First-principles data

| formula | symmetry | system | method | remark | result |
|---|---|---|---|---|---|
| free pair of neutral zirconium and mercury atoms | - | CM-frame energies, classical scattering off the repulsive wall of the lowest electronic state found | scalar-relativistic LDA | not checked against measurements | diffusion cross section at 100 eV 5.37 Å²; diffusion cross section at 300 eV 3.47 Å²; diffusion cross section at 1000 eV 2.02 Å²; diffusion cross section at 3000 eV 1.12 Å² |
| m-phase HfO2(001) on an amorphous SiO2 layer | - | O atom (bonded to 1 Si at 1.61 Å and 2 Hf at 2.25 to 2.31 Å; 4.6 Å from the defect's centre; 0.2 Å into the monoclinic HfO2 from the interface) at an O vacancy with 2 La in place of 2 Hf beside it (charge -1; spin moment 1 μB; 0.9 Å into the monoclinic HfO2 from the interface) in a stack | HSE06 ΔSCF | atoms' shifts narrowly missed their lab check; one small model of the interface; the mean of any spin-split line; includes a wider rearrangement of the stack | O 1s binding energy shift with respect to the same atom without the defect -0.18 eV |
| nitrogen-on-oxygen substitutional defect in InGaZnO4 (amorphous, low density, 5.53 g/cm³) | - | parent site O, CN = 3: Zn 1.96 Å, In 2.05 Å, In 2.07 Å, Fermi level: CBM, references: ½N2, ½O2 | DD-PBE0 | a learned potential made the glass; not checked against measurements, and a related check on crystals missed; a single hole may be bound too weakly; one site in one model | formation energy at charge 0 4.39 eV |
| Zr(NMe2)4 adsorbed on bare NiAl(110) | - | coverage 1.08 per nm², intact | rev-vdW-DF2 | - | closest bonding distance of adsorbate Zr to surface Ni 2.70 Å |
| NiSi | Pnma | interstitial P, most stable site, P takes a site of Ni and pushes that atom out, P next to 3 Ni and 4 Si, host Ni displaced off the lattice sites, P taken from PH3 with release of H2 | r2SCAN+rVV10 on rescaled r2SCAN geometries | not checked against measurements | heat of solution without zero-point correction 2.64 eV; ΔE_sol (with r2SCAN ZPE correction) 2.46 eV |
| ligand-dissociation step Rh(CH3C(O)CHC(CH2)O)* ⟶ Rh* + CH3C(O)CHC(CH2)O* at the Rh(111) surface | - | - | RPBE//rev-vdW-DF2 | this method puts whole depositions too far uphill | Δ_rE for separately adsorbed species 0.40 eV |
| the reaction Ti(N(CH3)2)3(NH3)(Cp)* → Ti(N(CH3)2)3(NH2)(Cp)* + H* on N/Ti-terminated TiN(100) | - | - | r2SCAN+rVV10//rev-vdW-DF2 | this method puts whole depositions too far uphill | Δ_rE for separately adsorbed species 0.27 eV |
| amorphous Al2O3 surface bearing 7.2 OH groups per nm² | - | reaction C4H12NOSi* + H* → C4H13NOSi at a full inhibitor layer of bis(dimethylamino)dimethylsilane (bound by SiMe2(NMe2)2 + H* → SiC4H12N* + C2H7N; 1.8 per nm²), 1.11 nm² supercell | r2SCAN+rVV10 | one patch of a glass that a learned potential made; the slab has a lower form | d_TS(H–O) of the bond formed in the reaction 1.15 Å; O–H separation at the saddle point for the bond that breaks 1.28 Å; O–Al separation at the saddle point for the bond that breaks 1.99 Å; lower bound on the imaginary frequency of the transition state 668 cm⁻¹; zero-point vibrational energy correction to the reaction barrier -0.12 eV |
| free pair of neutral strontium and lead atoms | - | lowest-energy spin-unrestricted solution found | scalar-relativistic r2SCAN | - | N↑ − N↓ at 0.9 Å separation 0.00; N↑ − N↓ at 1 Å separation 0.00; N↑ − N↓ at 1.1 Å separation 0.00; N↑ − N↓ at 1.2 Å separation 0.00; N↑ − N↓ at 1.3 Å separation 0.00; N↑ − N↓ at 1.4 Å separation 0.00 |
| monoclinic HfO4Zr | Pc | Al_Zr–V_O center, polar orthorhombic phase, Hf and Zr in alternate (001) planes, charge +2, spin 1/2, on the O site with 2 Hf and 2 Zr at a mean 2.19 Å, about C1 symmetry, nucleus: O with 1 Al at 1.95 Å, 1 Hf at 2.34 Å and 1 Zr at 2.51 Å, with the most spin | r2SCAN on HSE06 geometries | in a test radical the isotropic part was over 25% off the all-electron value | isotropic hyperfine parameter a for ¹⁷O -91.1 MHz; uniaxial hyperfine constant b of the oxygen-17 nucleus (A∥ = a + 2b) -111 MHz |
| polar orthorhombic Hf0.5Zr0.5O2 (space group 29) with a cation-site Ti fraction of 12.5% | - | mechanically free, single SQS configuration Hf14Zr14Ti4O64, uniform polarization flip, spacer layers turn polar and polar layers turn into spacers | LDA | not checked against measurements | E_reversed − E_initial (dopants fixed in place) 0.6 meV per formula unit; P_s = ΔP/2 along the c axis 57.9 μC/cm2 |
| the gas-phase reaction RhCp(CO)2 → RhCp(CO) + CO | - | - | optB88-vdW//PBE0-D3(BJ) | not checked against measurements; a ground state's spin is unsure | enthalpy of reaction at 298 K 239.2 kJ/mol |
| formation of [Fe(NH3)3(H2O)3]³⁺ from [Fe(NH3)2(H2O)4]³⁺ and NH3 in water with loss of H2O | - | - | PBE0-D3(BJ)/SMD//B3LYP-D4 with 12 explicit outer waters | the same calculation in ωB97M-V/SMD missed its lab check; the method's mean absolute error on like measurements is 2.2 log units | log K for binding at 25 °C 1.5 |
| bare Mo(110) | - | Cl atom (in BCl2; bonded to B, and to Mo of the surface) of the adsorbed product of the step BCl3 → BCl2* + Cl*, coverage 0.89 per nm² | PBEsol ΔSCF on r2SCAN+rVV10 geometries | not checked against measurements; the product may have lower forms | ΔBE(Cl 2p3/2) vs. Cl bonded to B in BCl3(g) (adsorbate-free surface work function Φ added) -2.84 eV |
| O-deficient site (V_O) with 2 F added, close to the a-HfO2/a-In2O3 interface | - | 1.0 Å into the a-HfO2 from interface 1 | HSE06 | one site in one model | net magnetic moment (spin only) in charge state 0 0.00 μB |
| amorphous Si3N4 with 4.3 NH2 and 4.3 NH per nm² | - | reaction [C2H3O2]* + MoO2(acac)2 → acac* + [C2H3O2]MoO2(acac) (MoO2(acac)2 = bis(acetylacetonato)dioxomolybdenum) at a full inhibitor layer of acetic acid (bound by AcOH + NH2* → C2H3O2* + NH3; 4.3 per nm²), 1.16 nm² cell | r2SCAN+rVV10 | not checked against measurements; its edge-sharing tetrahedra may be unusually reactive; one patch of a glass that a learned potential made; the slab has a lower form | ΔE_rxn (separated reactants → adsorbed products) 1.16 eV; ΔE_rxn (separated reactants → separated products) 0.74 eV |
| the aqueous cleavage of the Si-N bond of Si(NH2)2F-NHSiH3 (a cluster model of silicon nitride) by H3PO4 | - | 1 further explicit water, etchant at 1 mol/L, an alternative to the lowest path found, associative path | PBE0-D3(BJ)/SMD//B3LYP-D4 | this method missed its lab check; ωB97M-V's Si-N barriers are far below those from measured etch rates | activation free energy at 25 °C (largest rise from the reactants or any earlier minimum) 45.3 kJ/mol |
| W_5/h-BN monolayer | - | lowest-energy geometry found, no chemical reaction with the support | r2SCAN+rVV10 | this method missed its lab check | binding energy per atom relative to isolated adatoms (positive = bound) 3.86 eV; energy required to detach a single atom from the cluster onto the bare surface as an isolated adatom 5.89 eV; energy per metal atom referenced to the bulk phase of the metal 4.15 eV; per-atom atomization energy of the supported cluster, to free atoms and the bare surface 4.20 eV; splitting energy into 3-atom + 2-atom adsorbed clusters 6.59 eV |
| cubic W | Im-3m | Al solute–vacancy exchange jump into a neighboring W site, 2.74 Å hop along (0.5, 0.5, 0.5) in fractional coordinates | r2SCAN + a wind-force scattering model | this method missed its lab check; the calculated sign isn't robust; its sign is often wrong in transition metals | electron-wind coefficient K = Z*_wind ρ for current along the jump (negative for a push along the electron flow) 26 μΩ·cm |
| otherwise H-covered 4H-SiC(11-20) | - | reaction SiH3Cl(g) → SiH3* + Cl* (dissociative adsorption; SiH3 goes to the C atom and Cl to the Si atom) at two bonded surface atoms (bare Si and bare C), 1.07 nm² surface cell | HSE06-D3(BJ)//r2SCAN+rVV10 | not checked against measurements | binding energy before reaction (negative if bound) -0.79 eV; ΔE_rxn from the separated reactants to the product -2.98 eV |
| CF4 adsorption complex on clean Cu(111) | - | molecularly adsorbed at 1.14 per nm² | r2SCAN+rVV10 | this method missed its lab check | adsorption energy E_ads (negative = exothermic) -0.21 eV |
| AuAl | P21/m | Cl on Al's site, the 2e Al site whose nearest neighbor is Au at 2.59 Å, cell with β = 92° | r2SCAN | may depend on the cell's size | relaxation volume in a 240-site supercell 11.8 Å^3; d_min(defect–Al) 2.49 Å; off-center displacement of the Cl defect atom 0.55 Å; Bader charge of the Cl defect atom -0.77 e |
| surface reaction AlH(Me-amd)(ads) → AlH(ads) + Me-amd(ads) on Al/Sc-terminated Al3Sc(111) | - | Me-amd: N,N'-dimethylacetamidinate | harmonic transition-state theory on rev-vdW-DF2 | this method missed its lab check on barriers; DFT didn't follow the whole path | lg(k_fwd/s⁻¹) at 200 °C 5.3; lg(k_fwd/s⁻¹) at 300 °C 6.3; lg(k_fwd/s⁻¹) at 400 °C 7.0; log10(k_rev/s⁻¹) at 300 °C, per site at unit coverages 9.7 |
| TiAlN2 | I41/amd | H trapped at a vacancy of Al | r2SCAN+rVV10 on rescaled r2SCAN geometries | not checked against measurements; the lone vacancy reconstructs, with one Ti atom moved from its own site to a site of Al | log10 of the vacancy concentration per host atom required to trap 50% of the H at 100 °C -29.4; log10 of the vacancy concentration per host atom required to trap 50% of the H at 400 °C -16.4; log10 of the vacancy concentration per host atom required to trap 50% of the H at 800 °C -10.4 |